{"formula": "hydroxylated m-ZrO₂(1̄11), bridging OH coverage 4.5 nm⁻²", "case": "HfCl4 adsorbed on a full inhibitor layer of acetylacetone (enol) (bound by Hacac + OH* → C5H7O2* + H2O; 3.0 per nm²), less one molecule per cell,, in-plane cell area 1.33 nm²", "xc": "r²SCAN+rVV10", "remark": "the reference layer relaxed to a lower form", "shortest distance from the molecule's Cl to the surface's Zr [Å]": 2.82, "shortest Hf–O distance between the molecule and an inhibitor (Hf in the molecule, O in the inhibitor) [Å]": 2.23, "shortest distance from the molecule's Hf to the surface's O [Å]": 2.22, "height of the precursor's Hf relative to the undisturbed layer's topmost non-H atom [Å]": -1.3, "net Bader charge of the adsorbed molecule [e]": -0.11}